Within DFT-LDA, the (010) surface of monoclinic La₂C₂O in C2/c (slab thickness = 8.6 Å) is found to have a work function of 2.52 eV.

The (101̄0) surface of hexagonal Ni₃Sn in P6₃/mmc (slab thickness = 9.1 Å) was studied in vdW-DF3-opt2, where its average DOS within approximately ±0.2 eV of the Fermi level equals 1.045 states/eV per atom.

monoclinic ScSbSe₂Te in Cm was studied in r2SCAN+D3(BJ), where its heat of formation equals -1.03 eV atom⁻¹.

Cu in Fm-3m was studied in SCAN+rVV10, where its average DOS within approximately ±0.4 eV of the Fermi level equals 0.287 states/eV per atom.

Within r²SCAN, the (100) surface of ZrBi in P4/nmm (11.9 Å film) is found to have a mean distance to the closest neighbouring atom of 2.945 Å, a film thickness (nucleus to nucleus) of 10.65 Å and a smallest interatomic separation of 2.853 Å.

An Os-on-Fe substitution (OsFe) in tetragonal ScFeSi in P4/nmm (1 of 8 replaced) was studied in HSEsol, where its average DOS within approximately ±0.4 eV of the Fermi level equals 0.451 states/eV per atom.

A neutral vacant Ni site (VNi) in tetragonal TiNi₂Si₂ in I4/mmm (25-atom supercell, elemental reference states) was studied in HSE (remark: doubtful: it includes the strain energy of another functional's geometry), where its defect formation energy equals 1.32 eV.

Within HSE, a (11-20) film of NiSn (about 14 Å thick, with Al for the outermost Sn) is found to have a work function of 4.05 eV.

An In-on-Si substitution (InSi) (site 1 of 2) in monoclinic GeSi₂N₄ in P2₁/m (1 of 8 replaced) was studied in GGA-PBEsol (remark: doubtful: the moment doesn't fit the electron count, so bands are partly filled on this k-mesh), where its total spin magnetic moment of the cell equals 0.695 Bohr magnetons and its maximum local spin moment equals 0.137 Bohr magnetons.

Within GGA-PBEsol, V substituting for Mn in MnCoPd3Ni3 in P4mm (1 in 4) is found to have an a-axis lattice constant of 3.696 Å, a c-axis lattice parameter of 7.233 Å, a ⟨d⟩ from the doped site to its 12 NNs of 2.548 Å and a volumetric strain based on volume per atom of -0.317 %.

ZnSiO3 in Ibam was studied in DD-RSH-CAM, where its calculated maximum gap around the Fermi energy equals 8.315 eV and its calculated E_gap (HOMO-LUMO) equals 8.315 eV.

rhombohedral YAg in R3̄m was studied in SCAN, where its average DOS within approximately ±0.4 eV of the Fermi level equals 0.629 states/eV per atom.

A neutral Nb-on-Ta antisite defect (NbTa) in tetragonal TaNbPd in P4/nmm (periodic cell with 24 atoms) was studied in r²SCAN, where its average displacement of first-nearest-neighbor atoms away from the defect site equals 0.002 Å and its largest displacement of a host atom equals 0.008 Å.

Within DFT-LDA, tetragonal CaCoC in P4/nmm is found to have an average DOS within approximately ±0.4 eV of the Fermi level of 0.426 states/eV per atom.

Within PET-OMat-S (machine-learned potential), tetragonal ScNiAlN in P4/nmm is found to have an atomic volume of 13.0 Å³ per atom.

A neutral H interstitial in Hf2ZrPd9 in P4/mmm (24-atom cell) was studied in GGA-PBEsol (remark: doubtful: the average over energy may be far from the value at the Fermi level itself, and can even change the other way), where its average DOS within approximately ±0.4 eV of the Fermi level equals 0.315 states/eV per atom.

Within r²SCAN, a neutral Pd-on-Ag antisite defect (PdAg) (6-fold site) in monoclinic Ba₃Pd₂Ag₇ in C2/m (36-atom supercell, elemental reference states) is found to have a defect formation energy of -0.73 eV.

Within rev-vdW-DF2, HfZrI4Cl2 in C2 is found to have an atomic volume of 34.5 Å³ per atom.

The (100) surface of orthorhombic Co₃Ni in Pmmn (slab thickness = 7.9 Å) was studied in HSE (remark: doubtful: the cells may be in different spin or electronic states, so their differences needn't come from the stated change), where its average DOS within approximately ±0.2 eV of the Fermi level equals 0.220 states/eV per atom, its degree of spin polarisation around E_F equals 8.98 % and its maximum local spin moment equals 2.143 Bohr magnetons.

Within HSE, an I-on-Se substitution (ISe) in tetragonal Al₂GeSe in I4̄2d (1 of 10 replaced) is found to have a calculated maximum gap around the Fermi energy of 1.621 eV and a calculated E_gap (HOMO-LUMO) of 0.000 eV.

Within HSE, an O-on-N substitution (ON) (next to 2 Ti and 4 Zr) in monoclinic HfZr₄TiN₆ in Pm (1 of 12 replaced) is found to have an average DOS within approximately ±0.4 eV of the Fermi level of 0.288 states/eV per atom.

Within r²SCAN, an Y-on-Sr substitution (YSr) in monoclinic SrAl₄O₇ (strontium dialuminate) in C2/c (1 of 4 replaced) is found to have an a-axis lattice constant of 13.04 Å, a length of lattice vector b of 9.004 Å, a c-axis lattice parameter of 5.527 Å, a ⟨d⟩ from the doped site to its 7 NNs of 2.443 Å and a volumetric strain based on volume per atom of -1.090 %.

orthorhombic Sr₂MgBi₂ in Cmc2₁ was studied in PET-OMat-S (machine-learned potential), where its compression modulus equals 26 GPa.

N substituting for O (site 2 of 4) in IrBi3O7 in Cmcm (1 in 28) was studied in BEEF-vdW, where its energy of substitution equals 2.35 eV.